First-principles data

With r2SCAN+rVV10, we obtain for a t-HfO2 (101) slab in vacuum (P42/nmc, 3 cation layers) (indices defined for lattice constants 3.6, 3.6, 5.2 Å, nothing adsorbed) (remark: the same calculation in HSE06 missed its lab check; the k-mesh can miss a band edge) an ionisation energy (from the bulk band edge, mean of both faces) of 7.70 eV.

Calculations on an M-phase (P21/c) ZrO2 (100) film with 6 layers of metal ions and vacuum on both sides (surface cell: 1 × 2, adsorbates: none) with r2SCAN+rVV10 (remark: the same calculation in HSE06 missed its lab check; the k-mesh can miss a band edge) yield an ionisation energy (from the bulk band edge, mean of both faces) of 7.78 eV.

Calculations on an M-phase (P21/c) Hf0.5Zr0.5O2 (100) film with 6 layers of metal ions and vacuum on both sides (ordering: alternating Hf/Zr planes, surface substitution: O → NH, 2 per face per cell, cell area: 27 Å²) with r2SCAN+rVV10 (remark: the same calculation in HSE06 missed its lab check; sensitive to the arrangement of H; the k-mesh can miss a band edge) yield an ionisation energy (from the bulk band edge, mean of both faces) of 6.15 eV.